Compound; Symmetry; Case; Method; Remark; Result; lab value
scheelite-type PbWO4; I41/a; -; r2SCAN+rVV10; -; energy of formation -2.1 eV per atom; formation enthalpy = -1121 kJ/mol (tetragonal)
GeS3Cl; No. 155; -; r2SCAN+D4; -; volume 29 Å³ per atom; -
IrPtCl8; No. 12; -; r2SCAN+rVV10; -; energy of formation -0.6 eV per atom; -
(11-1) Ru3Ni3ScP4 surface; No. 6; -; RPBE; -; "barrier to splitting gaseous CO in RPBE 0.25 eV; barrier to splitting adsorbed CO in RPBE 2.10 eV; transition-state energy for splitting CO in RPBE 0.25 eV; adsorption energy of whole CO in RPBE -1.85 eV; energy of CO's fragments side by side in RPBE -0.78 eV"; -
(211) rock-salt indium monoselenide surface; -; -; r²SCAN; -; surface energy 0.2 J/m²; -
NbAsS2; R-3m; -; r2SCAN+rVV10; -; "largest atomic moment 0.37 μB; magnetisation 0.00 T; size of the spin polarisation at Fermi level 0.0 %; lead of parallel spins over the best other order -8 meV per magnetic atom"; -
SnNiY; No. 62; -; GGA-PBE; -; "density 7.17 g/cm³; energy above competing phases -82 meV/atom; cohesive energy 4.73 eV/atom; states at Fermi level 0.58 per eV per atom"; -
(111) HgPt2 surface; No. 227; a different cut; GGA-PBE; perhaps lowered by a distortion; surface energy 0.6 J/m²; -
HfSi2PoO8; I-4; -; r²SCAN; -; computed band gap 4.7 eV; -
Si: the Si(001) surface with 1 Cl, 1 Ge and 3 Si added, structure 080e45; -; -; r²SCAN; -; energy from the start -0.09 eV; -
CsCu2Cl3; Cmcm; -; r²SCAN; -; net moment 0.0 μB per atom; -
Ga2Cu2La2Ge4H; No. 1; NSP calculation; r²SCAN; -; volume 18 Å³ per atom; -
Tl2Mn2O7; Fd-3m; -; r2SCAN+U; -; net moment 0.5 μB per atom; saturation moment per atom = 0.498 μB (pyrochlore)
In knock-out event in InAs at −2.5% lattice strain; -; -; PBEsol Born-Oppenheimer dynamics; -; displacement threshold 8.39 eV; -
CuAlTe2 (copper aluminum ditelluride); No. 26; -; r2SCAN+D4; -; energy of formation -0.4 eV per atom; -
Nd2Te5; No. 63; -; r2SCAN+rVV10; 4f moments left out; net moment 0.0 μB per atom; -
GaSe, doped with 10^17.8 cm⁻³ Cd, grown at 860 °C with anion share 1; -; -; HSE06 defect energies in mass action; -; "log10 of the holes per cm³ 16.27; log10 of the compensating charge per cm³ 15.32; log10 of the solubility per cm³ 17.24; supersaturation 0.226 eV"; -
GaCuLa2Si; No. 63; -; r²SCAN; -; "lowest plasma frequency of any direction 1.56 eV; highest plasma frequency of any direction 2.15 eV; root-mean-square Fermi velocity 2.53 10⁵ m/s; resistivity times mean free path 37.3 10⁻¹⁶ Ω m²; resistivity times mean free path, along the best axis 29.9 10⁻¹⁶ Ω m²; resistivity times mean free path, along the worst axis 65.8 10⁻¹⁶ Ω m²"; -
LaBi2O4I; P4/mmm; -; HSE06+D3; -; "computed least direct gap 2.71 eV; density 8.38 g/cm³; energy above competing phases -79 meV/atom"; -
cubic rubidium hexabromostannate; -; -; r2SCAN+rVV10; -; volume 33 Å³ per atom; -
Ba4SbI5; No. 71; -; r2SCAN+rVV10; -; "density 4.54 g/cm³; energy above competing phases 37 meV/atom; cohesive energy 3.78 eV/atom"; -
Sn2Ni3Sc2; No. 115; -; r²SCAN; -; net moment 0.0 μB per atom; -
NdRhIr2B2; Cmmm; -; r²SCAN; 4f moments left out; net moment 0.0 μB per atom; -
Ba2ZnCl6; P21; -; r2SCAN+rVV10; -; "density 3.47 g/cm³; energy above competing phases 19 meV/atom; cohesive energy 4.03 eV/atom"; -